Simulation summary

Within BLYP+U, Ce2HfO6 (P-3m1) is found to have a volume of 13.3 Å^3/atom. α-MnTe (P6_3/mmc) (biaxial ε_∥ = -3%, (0001) plane) was studied in SCAN, where its largest local spin magnetic moment μ_spin equals 4.176 Bohr magnetons. As measured, unstrained MnTe (NiAs type, P63/mmc) has an ordered moment of 5 μB (for Mn). A sheet of W2SSe3 was studied in SCAN (remark: doubtful), where its CBM depth below vacuum equals 3.61 eV. Within DFT-PBE, Nb2ZrHf2N5 (I4mm) (biaxial ε_∥ = +0.8%, (100) plane) is found to have a volume of 11.5 Å^3/atom. InAl3O6 (Cm) was studied in PW91, where its electron effective mass m* equals 0.34 m₀. Ti4CN3 (Pm-3m) was studied in DFT-PBE, where its density of states N(E) averaged over approximately E_F ± 0.2 eV equals 0.368 states/eV per atom, its polycrystalline shear modulus in the Voigt-Reuss-Hill approximation equals 204.2 GPa, its VRH-averaged elastic modulus E equals 489.9 GPa, its C11 equals 592.1 GPa, its C12 equals 111.4 GPa and its C44 equals 183.1 GPa. Within DFT-r2SCAN, Al2MgCGe (P3m1) (-1.2% uniaxial deformation along [0001]) is found to have an a of 3.756 Å, a cell parameter along the c axis of 6.220 Å, a calculated density of 3.559 g/cc, an average nearest-neighbour interatomic distance of 2.271 Å, a minimum first-shell distance around Mg of 2.677 Å and a distance from Mg to its farthest first-shell neighbor of 2.920 Å. Within DFT-PBEsol, In3Ca2As3 (P4mm) is found to have a density of states N(E) averaged over approximately E_F ± 0.2 eV of 0.283 states/eV per atom, a polycrystalline shear modulus in the Voigt-Reuss-Hill approximation of 21.16 GPa, a VRH-averaged elastic modulus E of 54.70 GPa, a C11 of 72.98 GPa, a C12 of 48.28 GPa and a C13 of 25.38 GPa. SnSi5C6 (R3) was studied in MACE-MPA-0 (machine-learned potential) (remark: without LO-TO splitting), where its highest optical phonon frequency at Γ equals 801 cm-1. Within DFT-r2SCAN, Sr2HfTiO6 (Pmm2) (remark: doubtful) is found to have a directionally averaged hole effective mass (harmonic mean) of 1.337 m₀. TaNdO4 (P2/c) (biaxial ε_∥ = +2%, (010) plane) was studied in DFT-PBEsol, where its distance from Ta to its farthest first-shell neighbor equals 2.205 Å and its perpendicular strain ε_⊥ along the (010) normal equals -2.612 %. MoNbS4 (P-6m2) (biaxial ε_∥ = +3%, (0001) plane) was studied in WC, where its theoretical energy gap equals 0.00 eV.